Task: estimate the DFT (r2SCAN) result for a neutral Ca-site vacancy (VCa) in CaMg₂Rh (No. 62) (pure-element reservoirs, 32-atom supercell).
Answer: formation enthalpy 2.2 eV

Q: What does BEEF-vdW give for the La₂YSc(112̄0) surface (No. 160) (5.3 Å thin film)?
A: The work function φ is 3.0 eV.

Q: What does PET-OMat-S (machine-learned potential) give for RhCo₄Ga₅ (No. 123)?
A: The c44 is 89.61 GPa, the ν (Hill average) is 0.344, the polycrystalline longitudinal sound velocity is 5.209 km/s, the polycrystalline shear wave velocity is 2.541 km/s and the elastic Debye temperature θ_D is 367.2 K.

Q: What does DFT (r2SCAN) give for a neutral Sr-site vacancy (VSr) (next to 7 Cu and 6 Sr) in Sr₄Cu₃Ga (No. 25) (pure-element reservoirs, 32-atom supercell)?
A: The formation enthalpy is 1.6 eV.

Q: What does optB88-vdW give for Ge substituting for Pt (GePt) (next to 3 Pt and 3 Te) in Pt₂Te₃ (No. 12) (1 out of 12)?
A: The near-Fermi-level density of states (DOS, window half-width ≈ 0.4 eV) is 0.362 states/eV per atom.

Task: estimate the DFT (PBEsol) result for the Zr₄Ta₂C₅(110) surface (No. 12) (9.3 Å thin film).
Answer: γ_surf 2.9 J m⁻²

Task: estimate the WC result for a (100) surface slab of TaV₅C₄ (around 12 Å in thickness, indices relative to the ordered structure's axes).
Answer: near-Fermi-level density of states (DOS, window half-width ≈ 0.2 eV) 0.845 states/eV per atom

Task: estimate the DFT (r2SCAN) result for LiYS₂ (No. 141).
Answer: c44 34.40 GPa, ν (Hill average) 0.223, polycrystalline longitudinal sound velocity 5.845 km/s, polycrystalline shear wave velocity 3.491 km/s and elastic Debye temperature θ_D 419.6 K

Task: estimate the DFT (PBEsol) result for RuSbS (No. 4) (remark: doubtful).
Answer: electron band mass 0.94 m_e

Q: What does r2SCAN+D3(BJ)-ATM give for Ag2S3 (Fdd2)?
A: The cell volume per atom is 23 Å3/atom.

Task: estimate the DFT (r2SCAN) result for In substituting for Zn in La4Ag3Zn (P4/mmm) (1 in 4).
Answer: near-Fermi-level density of states (DOS, window half-width ≈ 0.4 eV) 0.960 states/eV per atom

Q: What does DFT (LDA) give for SrLaIn (No. 194)?
A: The calculated electronic gap between occupied and empty levels is 0.000 eV.

Task: estimate the DFT (PBEsol) result for Ge substituting for C (GeC) (site 1 of 2) in Ta₅Nb₅C₂N₃ (No. 156) (doped with 16.7% germanium).
Answer: near-Fermi-level density of states (DOS, window half-width ≈ 0.4 eV) 0.392 states/eV per atom

Q: What does r2SCAN+rVV10 give for a neutral W interstitial in WMo2VSe8 (P3m1) (36-atom cell, from the pure elements)?
A: The formation enthalpy is 2.6 eV.

Task: estimate the WC result for the Pd₅Ni(101) surface (No. 123) (5.3 Å thin film).
Answer: near-Fermi-level density of states (DOS, window half-width ≈ 0.2 eV) 2.064 states/eV per atom, spin polarization near the Fermi level -38.56 % and largest single-site spin moment (m_max) 0.963 μB

Q: What does optB86b-vdW give for In substituting for Ag (InAg) in AgAlO₂ (silver aluminate) (No. 33) (1 out of 8) (remark: doubtful: it includes the strain energy of another functional's geometry)?
A: The substitution energy E_sub is -0.8 eV.